{"formula": "gaseous SeI", "case": "name: selenium monoiodide", "xc": "binary-encounter-Bethe (BEB) theory on G0W0 levels//ωB97X-D3(BJ)", "remark": "this method missed its lab check", "peak total electron-impact ionization cross section [Å²]": 10.2}
{"formula": "gaseous SbHF2", "case": "name: difluorohydridoantimony", "xc": "binary-encounter-Bethe (BEB) theory on G0W0 levels//ωB97X-D3(BJ)", "remark": "this method missed its lab check", "peak total electron-impact ionization cross section [Å²]": 6.54}
{"formula": "gaseous TaH2F2", "case": "name: difluorodihydridotantalum", "xc": "binary-encounter-Bethe (BEB) theory on G0W0 levels//ωB97X-D3(BJ)", "remark": "not checked against measurements", "peak total electron-impact ionization cross section [Å²]": 7.97, "electron energy at the peak of the ionization cross section [eV]": 86}
{"formula": "gaseous SnBr2", "case": "name: tin dibromide", "xc": "binary-encounter-Bethe (BEB) theory on Hartree-Fock orbitals with an ωB97M-V threshold", "remark": "this method missed its lab check", "peak total electron-impact ionization cross section [Å²]": 12.2}
{"formula": "gaseous SiHMeCl", "case": "name: chlorohydrido(methyl)silicon", "xc": "binary-encounter-Bethe (BEB) theory on G0W0 levels//ωB97X-D3(BJ)", "remark": "this method missed its lab check", "peak total electron-impact ionization cross section [Å²]": 10.5}
{"formula": "gaseous BCl", "case": "name: boron monochloride", "xc": "binary-encounter-Bethe (BEB) theory on Hartree-Fock orbitals with an ωB97M-V threshold", "remark": "this method missed its lab check", "peak total electron-impact ionization cross section [Å²]": 5.01}
{"formula": "gaseous GaCl2(SMe)", "case": "name: dichloro(methanethiolato)gallium", "xc": "binary-encounter-Bethe (BEB) theory on G0W0 levels//ωB97X-D3(BJ)", "remark": "this method missed its lab check", "peak total electron-impact ionization cross section [Å²]": 16.0}